First-principles data

aqueous [InI<sub>2</sub>(H<sub>2</sub>O)<sub>4</sub>]⁺ ion, distorted octahedron, spin multiplicity 1 / ωB97M-V/SMD//B3LYP-D4 with no outer waters / lowest Wiberg bond order from In to I 0.83 / highest Wiberg bond order from In to I 0.84 / lowest Wiberg bond order from In to water 0.25 / highest Wiberg bond order from In to water 0.26
diamond cubic Si, substitutional germanium atom neighboring a substitutional gold atom, total magnetization (μB): 2 for q = +1, 3 for q = 0 / r2SCAN meta-GGA (remark: the spin is unsure; such values missed their lab check) / emission width at 0 K (electron capture at charge +1) 0.09 eV / emission width at 0 K (hole capture at charge 0) 0.04 eV
hexagonal WC in No. 187, chromium diffusion by exchange with a vacancy, replacing tungsten, with a tungsten-site vacancy as its partner / optB86b-vdW on r²SCAN geometries (remark: not checked against measurements; activation energies built on it missed their lab check) / migration barrier (within the (001) plane) 3.82 eV / upper bound on the migration barrier (in all three dimensions) 4.14 eV / top of the highest hop in which the guest moves (above the lowest guest-vacancy pair) 3.11 eV
reactant complex (RC) of the protolysis IrF<sub>6</sub>(g) + H<sub>2</sub>O<sub>2</sub>(g) → Ir(OOH)F<sub>5</sub>(g) + HF(g), quartet PES / r²SCAN-D4//ωB97X-D3(BJ) (remark: not checked against measurements; strong spin-orbit coupling is left out) / enthalpy at 298 K relative to the separated reactants -67.7 kJ/mol
an adlayer of ZrCp on Al-terminated D023-ZrAl3(110), 2.45 nm² cell / rev-vdW-DF2 / work function (3.7 per nm²) 3.81 eV / mean Bader charge per adsorbate (3.7 per nm²) 0.51 e / work function (4.1 per nm²) 2.99 eV / mean Bader charge per adsorbate (4.1 per nm²) 0.37 e
bare Mo(110), O atom (bonded to H and C, and to Mo of the surface) of intact adsorbed 2,2,6,6-tetramethyl-3,5-heptanedione (enol), coverage 0.65 per nm² / PBEsol ΔSCF on r²SCAN+rVV10 geometries (remark: its lab check passed, but had no case like this) / core-level O 1s binding energy (from the Fermi level, calibrated to one measured line) 533.62 eV
C diffusion in fcc Au (bulk) / RPBE (remark: the same calculation in r2SCAN missed its lab check) / energy of the substitutional C above the most stable state of C there 0.56 eV / energy of the interstitial C above the most stable state of C there 0.00 eV
bare rutile TiO2(110), surface Ti atom (bonded to 5 O, and to N of the adsorbate; 1.2 Å below the adsorbate-free surface's top heavy atom; one of 2 alike) beside reacted Hf(NMe2)4 (split into C6H18HfN3 (on O and Ti) and C2H6N (on Ti)), coverage 0.87 per nm² / PBEsol ΔSCF on r²SCAN+rVV10 geometries (remark: its lab check passed, but had no case like this; other products may be lower; less sure, as electrons probably drifted into a level that the hole pulls down; less sure for a transition metal in a compound) / core-level Ti 2p3/2 binding-energy shift (relative to the substrate's own line) 0.06 eV
ZrO<sub>2</sub> in the monoclinic P21/c phase, La substituting on 3.12% of cation sites and H on 1.56% of anion sites, fully relaxed Zr<sub>31</sub>LaO<sub>63</sub>H supercell, one special quasi-random structure / HSE06 on r²SCAN+rVV10 geometries (remark: not checked against measurements) / calculated band gap (counting any defect levels) 5.25 eV
vacant O site near the boundary between HfO<sub>2</sub> and GaAs(110), 5.4 Å inside the amorphous HfO<sub>2</sub> layer from interface 1, the top (110) GaAs face, 3 Hf neighbours bonded / TASK (remark: one site in one model; shallow levels aren't counted; a lower structure may be missing) / stable charge with the Fermi level at the VBM of GaAs 2 e / stable charge with the Fermi level at the CBM of GaAs 0.00 e
zinc blende GaAs, tantalum in an interstitial position, charge +1, spin 1, about C3v symmetry, nucleus: Ga with 4 As at 2.38 to 2.55 Å and 1 Ta at 2.69 Å, 2.69 Å from the atom with the most spin, mean of 3 alike / HSE06 hybrid DFT (remark: the isotropic part lacks core polarization) / principal ⁶⁹Ga hyperfine value (smallest in size) -23.3 MHz / principal ⁶⁹Ga hyperfine value (middle in size) -35.7 MHz / principal ⁶⁹Ga hyperfine value (largest in size) -36.9 MHz
a free-standing (110) film of 6 cation layers cut from rutile (P42/mnm) TiO2, 2×1 cell, bare, doped with 2 Al for Ti and 1 O vacancy per 38 Å² cell, dopants in the second cation layer / r²SCAN+rVV10 (remark: not checked against measurements) / solution energy (taking up corundum and giving off rutile TiO2) 1.015 eV per Al / change on doping in the vacuum-level step (face near the dopants minus far face) 0.52 eV
CH<sub>3</sub> on Co/Si-terminated CoSi(100) with 3.4 preadsorbed CO per nm², slab area 1.17 × 10⁻¹⁴ cm² per cell / optB88-vdW//rev-vdW-DF2 (remark: the same calculation in rev-vdW-DF2 missed its lab check on clean surfaces) / adsorption energy (negative if bound) -2.44 eV / change in adsorption energy from the clean surface (positive if weaker) -0.20 eV
reaction Ir(MeCp)(cod)* → Ir(cod)* + (MeCp)* on Ir(211) precovered with 7.7 NH per nm², 1.82 nm² cell, cod: 1,5-cyclooctadiene / rev-vdW-DF2 / Ir-C distance in the transition state (breaking bond) 2.72 Å / magnitude of the transition state's imaginary frequency (rigid slab) 200 cm-1 / net Bader charge on the adsorbate in the transition state -0.49 e / zero-point correction to the forward barrier -0.08 eV
monoclinic ZrO2 in P21/c, Ga on Zr's site next to N on O's site, charge -1, spin 1/2, on the O site with 3 Zr at a mean 2.09 Å, about C1 symmetry, nucleus: O with 3 Zr at 2.04 to 2.17 Å, 2.96 Å from the atom with the most spin / PBEsol on HSE06 geometries (remark: this charge is never the stable one) / isotropic ¹⁷O hyperfine coupling a -4.17 MHz / axial ¹⁷O hyperfine coupling b (A∥ = a + 2b) -4.73 MHz / quadrupole coupling eQVzz/h of ¹⁷O -0.63 MHz / net spin on the atom (in its Voronoi cell) 0.031 electrons
alpha-Al<sub>2</sub>O<sub>3</sub> in No. 167, hydrogen in an interstitial position neighboring a gallium dopant on an aluminum site, charge 0, spin 1/2, about C3 symmetry, nucleus: Al with 6 O at 1.85 to 1.98 Å, 3.67 Å from the atom with the most spin, mean of 3 alike, the lower in isotropic coupling's size of 2 such / HSE06 hybrid DFT (remark: this charge is never the stable one; the isotropic part lacks core polarization) / isotropic ²⁷Al hyperfine coupling a 2.04 MHz / axial ²⁷Al hyperfine coupling b (A∥ = a + 2b) 0.57 MHz
trigonal Ni<sub>2</sub>Al<sub>3</sub> in No. 164, free-standing (11-20) slab, 1.2 nm thick,, at 300 K, for charge transport in the [1-100] direction in a slab of 6 atomic planes / r2SCAN meta-GGA (remark: not checked against measurements) / ballistic conductance per width (Fermi level shifted by -0.2 eV) 9.24 G₀/nm / ballistic conductance per width (Fermi level shifted by -0.1 eV) 8.47 G₀/nm / ballistic conductance per width (Fermi level shifted by +0.1 eV) 8.63 G₀/nm / ballistic conductance per width (Fermi level shifted by +0.2 eV) 9.40 G₀/nm
1L-WSe<sub>2</sub>, recoil ejection of Se from the surface, 7.022 eV recoil of the topmost Se atom (3 Se-W bonds to the surface) at 50° to the outward normal, random open azimuth, 1.51 nm² supercell, 0 K, one trajectory / r²SCAN molecular dynamics / rise of the Se (at 271.16 fs) 3.54 Å
triclinic Ge<sub>4</sub>SeS<sub>3</sub> in No. 2, ruthenium in an interstitial position, ordered alloy / r²SCAN+rVV10 with HSE06 band edges (remark: a lower state may be missing; less sure for a partly filled d or f shell; a charge may not be stable) / transition level above valence band (-1/-2) 0.94 eV / transition level below conduction band (-1/-2) 0.68 eV
a-In–Ga–Zn–O with cation ratio In:Ga:Zn = 1:2:1, O atom (neighbours Ga at 1.83 Å (which has 4 O), Ga at 1.86 Å (4 O), Zn at 2.02 Å (4 O)), no defects, quench #6, broadening = 1 eV, energy calibrated to expt. ZnO peak / LAK with a full core hole on r²SCAN geometries (remark: not checked against measurements; a learned potential made the glass) / peak cross-section of the O K-edge absorption (1st of 3 peaks) 1.03 Mb / peak cross-section of the O K-edge absorption (2nd of 3 peaks) 1.08 Mb / peak cross-section of the O K-edge absorption (3rd of 3 peaks) 0.85 Mb
amorphous InGaZnO4 of low density (5.53 g/cm³), In atom (neighbours O at 2.05, 2.18, 2.20 and 2.31 Å; nearest metal Zn at 3.04 Å; 1.93 Å from the defect) with the most spin in its sphere at an O vacancy with one H 2.4 Å away (charge 0; as H on metal; the missing O was bonded to 2 In and 1 Zn; the metals nearest to the vacant site are In at 1.9 Å, In at 2.3 Å, Zn at 2.4 Å, In at 3.2 Å and Zn at 3.3 Å) / LAK on r²SCAN geometries (remark: not checked against measurements; a learned potential made the glass; the isotropic part lacks core polarization; this form is never the stable one in HSE06) / isotropic ¹¹⁵In hyperfine coupling 4827 MHz / principal ¹¹⁵In hyperfine value (smallest in size) 4718 MHz / principal ¹¹⁵In hyperfine value (middle in size) 4719 MHz / principal ¹¹⁵In hyperfine value (largest in size) 5045 MHz
the reaction Ti(CH3)Cl3* + Si* → Ti(CH3)Cl2* + SiCl* on Si-terminated C54-TiSi2(111) precovered with 8.8 Si per nm², 1.36 nm² cell / harmonic transition-state theory on rev-vdW-DF2 (remark: this method missed its lab check on clean surfaces' barriers; the barrier may be too low, as DFT didn't follow the whole path; DFT didn't follow the whole path; may be too fast, as any rise to the separated fragments isn't counted) / log10 of the forward rate constant in s⁻¹ (200 °C, per site at unit coverages) 9.2 / log10 of the forward rate constant in s⁻¹ (300 °C, per site at unit coverages) 9.8 / log10 of the forward rate constant in s⁻¹ (400 °C, per site at unit coverages) 10.2
an O vacancy with added N near the interface of SiO2 on Si(001) (model 3), 0.3 Å into the Si from interface 1 / HSE06 hybrid DFT (remark: one site in one model; a metastable level; this method missed its lab check) / transition level above valence band of Si (0/-1) 0.37 eV
rock-salt MgO with 2 Ga for Mg and 2 Li for Mg in 16 formula units, lowest arrangement found, stress-free, space group P4/mmm / HSE06 on r²SCAN+rVV10 geometries (remark: not checked against measurements) / calculated band gap 5.90 eV
4H-SiC in P63mc, Cl on C's site next to Sc on Si's site, 4H polytype, charge -1, spin 1/2, on the hexagonal site of C and the quasi-cubic site of Si, about C1 symmetry, nucleus: Sc with 3 C at 2.06 to 2.14 Å and 1 Cl at 2.33 Å, part of the defect, 3.7 Å from the atom with the most spin / HSE06 hybrid DFT (remark: transition-metal guests' couplings missed their lab check) / isotropic ⁴⁵Sc hyperfine coupling a -0.48 MHz / axial ⁴⁵Sc hyperfine coupling b (A∥ = a + 2b) 0.62 MHz
dissociation of adsorbed AlH<sub>2</sub>Br into adsorbed AlH<sub>2</sub> and Br on W(110) / r²SCAN+rVV10//rev-vdW-DF2 (remark: this method puts whole depositions too far uphill) / reaction energy (each species adsorbed separately) -0.19 eV
the reaction Pt(CH3)2(cod)(g) + 45/2 O3(g) → Pt(s) + 10 CO2(g) + 13/2 H2(g) + 45/2 O2(g) + 5/2 H2O(g), cod: 1,5-cyclooctadiene / CCSD(T) with measured sublimation enthalpies / reaction enthalpy at 298 K -83.18 eV
cubic RuSi in No. 221, manganese diffusion by exchange with a vacancy, replacing silicon, with a silicon-site vacancy as its partner / RPBE on r²SCAN geometries (remark: the same calculation in r2SCAN missed its lab check; may not be converged with the cell's size) / activation energy of diffusion at a fixed vacancy concentration 2.94 eV
SiO2 on Si0.75Ge0.25(001) strained to Si, Si dangling bond (backed by two Si and one Ge, a centre of the Pb family) with B in place of the Si near the interface, 0.9 Å into the Si0.75Ge0.25 from interface 1 / HISS (remark: one site in one model; shallow levels aren't counted) / stable charge with the Fermi level at the VBM of Si0.75Ge0.25 0.00 e / stable charge with the Fermi level at the CBM of Si0.75Ge0.25 -1 e
hydroxylated α-cristobalite SiO<sub>2</sub>(101) (single silanols, 4.9 OH/nm²), Ni atom (in H3N2Ni; bonded to 2 N, and to 2 O of the surface) of the adsorbed product of the step O-Ni(acac)* + N2H4 → O-Ni(NHNH2)* + Hacac (earlier: Ni(acac)2 binds at O-H and loses acac as Hacac), θ = 0.61 nm⁻² / PBEsol ΔSCF on r²SCAN+rVV10 geometries (remark: its lab check passed, but had no case like this; its calibration, in a metal, may not carry over; the product may have lower forms; less sure, as electrons probably drifted into a level that the hole pulls down; functionals disagree widely; less sure for a transition metal in a compound) / core-level Ni 2p3/2 binding energy (from the vacuum level of the adsorbate-free surface, calibrated to one measured line) 859.83 eV
wurtzite GaN in P63mc, Nb on Ga's site, in its lowest form at each charge / r2SCAN meta-GGA (remark: not checked against measurements) / transition level above valence band (+2/+1) 1.90 eV / pressure coefficient of the transition level's height above the valence band (+2/+1) -4 meV/GPa / pressure coefficient of the transition level's depth below the conduction band (+2/+1) 40 meV/GPa
amorphous AlN with one added Rh atom, mean over the most stable site of each cell / HSE06 on r²SCAN geometries (remark: not checked against measurements; a learned potential made the glass) / transition level above valence band (+1/0) 1.59 eV / transition level above valence band (0/-1) 1.87 eV